According to RPBE ΔSCF on r2SCAN+rVV10 geometries, a surface Ru atom (bonded to 6 Al and 4 Ru, and to 2 Cl of the adsorbate; 0.2 Å above the adsorbate-free surface's top heavy atom) beside reacted InCl3 (split into ClIn (on Ru) and 2 × Cl (on Al and Ru)) on bare, unpassivated (110) RuAl (θ = 1.00 nm⁻²) (remark: its lab check passed, but had no case like this; other products may be lower) has a Ru 3d5/2 BE shift from the substrate signal of 0.18 eV.